First-principles data

r2SCAN gives Pb3Ge in C2/m (remark: doubtful: it includes the strain energy of another functional's geometry) an energy of formation of 0.17 eV/atom.
MS2 predicts that ordered Rb2S0.5Te0.5 in R-3m (remark: doubtful: it includes the strain energy of another functional's geometry) has an energy of formation of -1.08 eV/atom.
PET-OMat-S (machine-learned potential) gives ZnAsS in Pnma an energy of formation of -0.30 eV/atom.
AM05 gives Sn3In2O6 in I4/mmm (remark: doubtful: it includes the strain energy of another functional's geometry) an energy of formation of -1.03 eV/atom.
PBE predicts that Hg2BeTe3 in Imm2 has an energy of formation of -0.19 eV/atom.
PBE predicts that Co2Ni2Cu4Al7 in P3m1 has an energy of formation of -0.14 eV/atom.
PBEsol gives ordered HfSi0.75Ge0.25 in P2/m an energy of formation of -0.54 eV/atom.
PBE+D3 predicts that B2Al3AsSb4 in Imm2 has an energy of formation of 0.18 eV/atom.
PBEsol predicts that rhombohedral BaTiO3 in R3m has an energy of formation of -3.23 eV/atom. In the lab, BaTiO3 (P4mm) shows a formation enthalpy of -1659.8 kJ/mol (298 K).
LDA predicts that ordered Zr0.75Ti0.25Se2 in Pmm2 (remark: doubtful: it includes the strain energy of another functional's geometry) has an energy of formation of -1.21 eV/atom.
PBE+U gives CsRb2Co2F9 in P6_3/mmc an energy of formation of -2.62 eV/atom.
PBE predicts that Be6Ni7Ge2 in Fd-3m has an energy of formation of -0.37 eV/atom.
MACE-MPA-0 (machine-learned potential) predicts that a two-dimensional (2D) nanosheet of CdO has an energy of formation of -0.85 eV/atom.
rev-vdW-DF2 predicts that Ta2MoRu3Si3 in Amm2 has an energy of formation of -0.48 eV/atom.
MACE-MPA-0+D3(BJ) (machine-learned potential) gives BaMgTi2O6 in Pmm2 an energy of formation of -3.11 eV/atom.
MACE-MPA-0 (machine-learned potential) gives RuCoPd2Si8 in P4mm an energy of formation of -0.28 eV/atom.